Calculated properties

r²SCAN+rVV10 with HSE06 band edges gives the Os(101̄0)/1L-SnSe junction (remark: the sheet didn't stay whole; this method failed a lab check: a barrier's change between two contacts, against spectra) an electron barrier height of 0.639 eV and a hole barrier height of 0.906 eV. r²SCAN+rVV10 with HSE06 band edges predicts that the Nb₂CS₂/1L-WSe₂ junction (remark: this method failed a lab check: a barrier's change between two contacts, against spectra) has an electron barrier height of 1.84 eV and a hole barrier height of -0.0909 eV. r²SCAN with HSE06 band edges predicts that RuO2 on Ge(110) (remark: this method failed a lab check: a barrier's change between two nitrides or other such compounds on Si or Ge) has an electron barrier height of 0.575 eV and a hole barrier height of 0.0780 eV. r²SCAN+rVV10 with HSE06 band edges gives the interface between Ti(0001) and MgO(001) (rock salt structure) an electron barrier height of 1.96 eV. r²SCAN+rVV10 with HSE06 band edges predicts that the interface between Zr(0001) and ZrO2-terminated BaZrO₃(001) (cubic perovskite structure) has an electron barrier height of 0.663 eV. r²SCAN+rVV10 with HSE06 band edges gives the Y(0001)/1L-MoS₂ junction (remark: this method failed a lab check: a barrier's change between two contacts, against spectra) an electron barrier height of 0.536 eV and a hole barrier height of 1.54 eV. r²SCAN+rVV10 with HSE06 band edges predicts that the LaCu₂(101̄1)/SrTiO₃(100) interface (remark: this method failed a lab check: a barrier's change between two metals on one substrate) has an electron barrier height of 0.126 eV and a hole barrier height of 3.21 eV. r²SCAN+rVV10 with HSE06 band edges predicts that the NdGa₂(0001)/GaSb(111)B interface, fit 4 (remark: this method failed a lab check: a barrier's change between two metals on one substrate; 4f levels left out) has an electron barrier height of 0.675 eV and a hole barrier height of -0.0602 eV. r²SCAN+rVV10 with HSE06 band edges predicts that the TmAu(110)/ZnCr₂O₄(110) interface (remark: this method failed a lab check: a barrier's change between two metals on one substrate; 4f levels left out) has an electron barrier height of 1.73 eV and a hole barrier height of 2.52 eV. r²SCAN with HSE06 band edges gives the Ca–BeTe(110) interface (remark: this method failed a lab check: a barrier's change between two contacts on one III–V crystal; this method failed a lab check: a barrier's change between two nitrides or other such compounds on Si or Ge) an electron barrier height of 0.451 eV and a hole barrier height of 1.96 eV. r²SCAN+rVV10 with HSE06 band edges gives the interface between Rh(001) and ZrO₂(210) (polar orthorhombic hafnia structure) an electron barrier height of 2.29 eV. r²SCAN+rVV10 with HSE06 band edges predicts that the Au(111)/Na₃P(101̄0) interface (remark: this method failed a lab check: a barrier's change between two metals on one substrate) has an electron barrier height of 0.468 eV and a hole barrier height of 0.690 eV.